Computed values

| Formula | Symmetry | Case | Theory | Remark | Result |
|---|---|---|---|---|---|
| LaOF → LaO + F (gas phase) | - | - | CCSD(T)//ωB97X-D3(BJ) | not checked against measurements | bond dissociation energy at 0 K 6.04 eV |
| unsupported (100) nanosheet comprising 6 cationic layers of orthorhombic Pca21-ZrO2 | - | polar axis along c, 1 NH3 adsorbed on each surface per 26 Å² cell | LDA on r²SCAN+rVV10 geometries | not checked against measurements | surface energy (mean of both faces, relative to the crystal and free NH3 at 0 K) 0.67 J/m²; energy relative to the bulk monoclinic (P21/c) phase and free NH3 at 0 K 219.8 meV per cation; energy of the crystal that it was cut from relative to the bulk monoclinic (P21/c) phase 40.1 meV per cation; energy change from the bare film (per NH3 taken up, negative if favorable) -1.712 eV |
| quartz (O2Si) | No. 154 | fluorine–fluorine defect pair (F_O–F_O), charge 0, atom: Si with 1 F at 1.60 Å, 2 O at 1.62 to 1.63 Å and 1 Si at 2.33 Å, 1.1 Å from the defect | HSE06 ΔSCF on r²SCAN geometries | such values missed their lab check; the frozen core may make Si's shifts 10 to 20% too large | core-level Si 2p binding-energy shift (relative to the perfect crystal) -0.45 eV |
| second transition state in the aqueous cleavage of the Ge-Ge bond of Ge(GeH3)(OH)2-GeH3 (a cluster model of germanium) by F⁻ with NH4⁺ | - | 3 further explicit waters, etchant at 1 mol/L, its parts already together, associative path; at this point: Ge-Ge breaks | ωB97M-V/SMD//B3LYP-D4 | - | Ge-Ge Wiberg bond order (bond to the leaving group) 0.15; intrinsic atomic orbital charge on the central Ge 1.33 e; intrinsic atomic orbital charge on the leaving Ge -0.39 e |
| monoclinic As2Se3 | No. 14 | interstitial tantalum (Ta_i) | HSE06 | a lower state may be missing; a charge may not be stable; a further charge may be stable; this method missed its lab check | highest stable charge 4 e |
| surface-bound CH3O on the Si-terminated (112) plane of tetragonal-phase WSi2 | - | 1.24 nm² of surface per periodic cell | r²SCAN+rVV10//rev-vdW-DF2 | not checked against measurements | mean formation energy per adsorbate (0.8 per nm², against CH4(g), H2O(g) and H2(g)) -0.41 eV; mean formation energy per adsorbate (2.4 per nm², against CH4(g), H2O(g) and H2(g)) -0.37 eV; mean formation energy per adsorbate (4.8 per nm², against CH4(g), H2O(g) and H2(g)) -0.35 eV |
| amorphous InGaZnO4 (cooled at 3 K/ps) | - | O atom (bonded to 2 In, 1 Ga and 1 Zn; 2.87 Å from the defect) at an O vacancy holding two H (charge 0; as two H on metals; the missing O was bonded to 2 In and 1 Ga; nearest metals Ga at 1.9 Å, In at 2.0 Å, In at 2.5 Å, Zn at 3.1 Å and Ga at 3.4 Å) | LAK on r²SCAN geometries | such values missed their lab check; a learned potential made the glass; the sign means little, as η is near 1 | quadrupole coupling C_Q of ¹⁷O 2.25 MHz |
| oxygen interstitial (O_i) in a-In-Ga-Zn-O with In:Ga:Zn = 1:3:2 | - | site hosting a peroxide anion at net defect charge 0, cation–O distances 1.87 Å (Ga) and 2.05 Å (Zn) for one atom, 2.07 Å (Zn) and 2.14 Å (In) for the other | r²SCAN | a learned potential made the glass; not checked against measurements, and a related check on crystals missed; one site in one model | transition level above valence band (0/-2) 0.75 eV |
| adsorbed CH2 on Mo(110) with preadsorbed CH3 at 5.3 per nm² | - | 1.12 nm² of surface per periodic cell | r²SCAN+rVV10//rev-vdW-DF2 | the same calculation in rev-vdW-DF2 missed its lab check on clean surfaces; the layer rearranges into a higher form than its reference, and a lower one may exist | formation energy (against CH4(g) and H2(g)) 0.65 eV; change in adsorption energy from the clean surface (positive if weaker) 0.46 eV |
| amorphous 4:2:3 indium-gallium-zinc oxide | - | O atom (bonded to 2 Ga and 1 Zn; to 1 In, 1 Ga and 1 Zn without the defect; 3.33 Å from the defect) at an O vacancy (charge +2; the missing O was bonded to 2 In, 1 Ga and 1 Zn; nearest metals Zn at 1.8 Å, Ga at 2.5 Å, In at 2.6 Å, In at 2.7 Å and Zn at 3.5 Å) | HSE06 on r²SCAN geometries | such values missed their lab check; a learned potential made the glass; the structure isn't a minimum in HSE06 | quadrupole coupling C_Q of ¹⁷O 4.75 MHz |
| polar orthorhombic (Pca21) HfO2 with La on 3.12% of the cation sites, Gd on 3.12% of the cation sites and compensating vacancies on 1.56% of the O sites | - | stress-free, one quasi-random Hf30LaGdO63 cell, uniform polarization reversal with the polar and spacer layers swapping roles | r²SCAN | not checked against measurements; another path to the same state is lower | switching barrier 64.5 meV per formula unit |
| O2 adsorbed on Ir(211) | - | - | rev-vdW-DF2 | - | zero-point energy change on adsorption 0.04 eV; net Bader charge on the adsorbate -0.71 e; work function change on adsorption (one adsorbate per 1.09 nm²) 0.31 eV; highest harmonic wavenumber of the adsorbate 591 cm-1 |
| zinc-blende AsGa | - | fluorine atom occupying an arsenic lattice site (F_As), defect charge +2, F in a relaxed off-site position, scattering by free carriers excluded, 1e20 defects per cm³, at 300 K within the RTA | PBEsol (partly with r²SCAN force constants) + T-matrix and Boltzmann transport | the same calculation in r2SCAN missed its lab check on dopants that give free carriers; the defect's scattering is probably a little low | phonon frequency (below which 50% of the heat is carried) 1.1 THz; phonon mean free path (below which 50% of the heat is carried) 180 nm |
| amorphous Ga-Zn-O with Ga:Zn = 1:1 | - | O atom (neighbours Ga at 1.90 Å (which has 4 O), Zn at 1.99 Å (4 O), Zn at 2.00 Å (4 O), Zn at 2.04 Å (3 O); 3.24 Å from the defect) at an O vacancy holding one H (charge 0; as H on metal; the missing O was bonded to 1 Ga and 2 Zn; nearest metals Ga at 1.6 Å, Zn at 1.7 Å, Zn at 2.3 Å, Ga at 3.2 Å and Ga at 3.4 Å) | LAK on r²SCAN geometries | a learned potential made the glass; this form is never the stable one in HSE06 | net s spin on the atom (in its PAW sphere) 0.003 electrons; net p spin on the atom (in its PAW sphere) 0.043 electrons |
| monoclinic (P21/c) HfO2 with Ba on 9.38% of the cation sites and compensating vacancies on 4.69% of the O sites | - | stress-free, one quasi-random Hf29Ba3O61 cell | r²SCAN | not checked against measurements | shortest edge of the pseudocubic cell 5.138 Å; middle edge of the pseudocubic cell 5.233 Å; longest edge of the pseudocubic cell 5.356 Å |
| CSi | No. 186 | substitutional S on the C site at the C-core 30° Shockley partial in the basal plane, 4H polytype, Burgers vector 1/3⟨1-100⟩, line along ⟨11-20⟩, glide plane (0001), core structure: glide set, with its core atoms paired along the line, one defect per 12.3 Å of line | HSE06 on r²SCAN geometries | not checked against measurements | most stable charge state (at the core, Fermi level at mid-gap) 0.00 e; most stable charge state (in the bulk, Fermi level at mid-gap) 2 e; transition level above the bulk valence band (+2/+1, at the core) 0.71 eV; transition level above the bulk valence band (+1/0, at the core) 1.30 eV; transition level above the bulk valence band (+2/+1, in the bulk) 2.59 eV; transition level above the bulk valence band (+1/0, in the bulk) 2.80 eV |
| added hydrogen atom in amorphous Ir45Ta55 | - | single-cell value, strongest binding site, Ta neighbor distances 1.95/1.95/1.98 Å, w/o ZPE | r²SCAN | this method missed its lab check on diffusion barriers; a learned potential made the glass | solution energy at the most stable site (per atom, from H2 gas) -0.57 eV |
| m-HfO2(-111) surface without adsorbates | - | band of the antisymmetric C-H stretch of CH3 bonded to N (the lower in wavenumber of 2 such; one mode per cell) at the reacting site after the step SiMe3(NMe2) → SiMe3* + NMe2*, cell covering 1.3 square nanometres | r²SCAN+rVV10 | not checked against measurements; the product may have lower forms | infrared intensity (per cell, field normal to the surface) 13 km/mol |
| gaseous Mo(iPr)Cl5 | - | name: pentachloro(isopropyl)molybdenum | ωB97M-V//ωB97X-D3(BJ) | not checked against measurements; far from the other functionals | anion vertical detachment energy 4.50 eV |
| single Rh adatom on a free-standing pristine 1H-WS2 monolayer | - | adsorption minimum, periodically repeated 81-atom sheet | HSE06+rVV10 on r²SCAN+rVV10 geometries | - | highest filled level relative to the vacuum (on the atom's side) -5.53 eV; lowest empty level relative to the vacuum (on the atom's side) -4.30 eV |
| 2H-MoSe2 | - | hafnium atom occupying a molybdenum lattice site (Hf_Mo) | r²SCAN+rVV10 with HSE06 band edges | spin-orbit coupling matters here, and is left out; less sure for a partly filled d or f shell; a lower state may be missing | transition level above valence band (0/-1) 0.33 eV; transition level below conduction band (0/-1) 1.06 eV |
| dissociation of adsorbed Ta(NH)Cl3 to adsorbed TaCl3 and NH on N-terminated ε-TaN(10-11) | - | - | rev-vdW-DF2 | the saddle has no imaginary mode on a rigid slab; the barrier may be too low, as DFT didn't follow the whole path | Ta-N distance in the transition state (breaking bond) 3.17 Å; net Bader charge on the adsorbate in the transition state -0.99 e; zero-point correction to the forward barrier -0.04 eV |
| beta-N4Si3 | - | sulfur atom occupying a nitrogen lattice site (S_N), 3-coordinate N site, mean N–Si bond length 1.74 Å, spin-only moments 1 μB (charge -2) and 0 μB (charge -3), charge -2 in a higher-lying local minimum | DD-r²SCAN + one-dimensional multiphonon theory with HSE06 coupling | it has rearranged away from the named sites; one charge is never the lowest (negative U); a lower electronic state was found; the repulsion is overstated; depends on where the coupling is taken; such values missed their lab check badly, and real capture can be far faster | direct multiphonon capture cross-section at 300 K (electron capture at charge -2) 7.2e-20 cm² |
| Ga2O3 in the amorphous phase | - | Ga atom (bonded to 4 O; to 5 O without the defect; 3.85 Å from the defect) at interstitial H (charge -1; as H on metal; nearest metals Ga at 1.6 Å, Ga at 1.7 Å, Ga at 2.5 Å, Ga at 2.6 Å and Ga at 3.2 Å) | r²SCAN | not checked against measurements; a learned potential made the glass; usually not the lowest form at this charge; without the cell's charged background, about 0.2 eV higher per unit of positive charge; with the core hole its sign may differ | initial-state Ga 1s binding-energy shift (relative to its element's mean in the defect-free film) 0.12 eV; initial-state Ga 1s binding-energy shift (relative to the same atom without the defect) -0.12 eV |